First-principles data

Task: estimate the r²SCAN result for Mo3 Nb4 W2 (space group I4/mmm, No. 139) (slab: large) (remark: −2.46 eV on another face).
Answer: E_ads(O) from r2SCAN -2.17 eV